Computed values

trigonal Rh3Pt8Ge (rhodium platinum germanide) in P-3m1 / r2SCAN meta-GGA (remark: the magnetic order is undecided) / net magnetic moment μ 0.23 μB per atom
cubic CsMgF3 (cesium magnesium fluoride) in Pm-3m / r2SCAN+rVV10 / average volume per atom 14.5 Å³ per atom
hexagonal Li2MnN (lithium manganese nitride) in P6/mmm / r2SCAN meta-GGA / average volume per atom 11.2 Å³ per atom
TlInCl2 in P4mm / r2SCAN+rVV10 / calculated band gap 1.51 eV
tetragonal intermetallic Hf2TiOs2Au2 (001) surface in I4/mmm / r2SCAN meta-GGA / r2SCAN E_ads(H2O, molecular) -0.20 eV
tetragonal ordered Ga0.5Al0.5Sb in P-4m2 / DD-r2SCANH with spin-orbit coupling / calculated band gap 1.22 eV
orthorhombic intermetallic Pt3CuAg5 in Imm2 / r2SCAN+rVV10 / ΔEf 0.00 eV per atom
orthorhombic Sc2W5B7 (scandium tungsten boride) in Cmcm / r2SCAN meta-GGA / shear elastic modulus 219 GPa / Young's modulus 525 GPa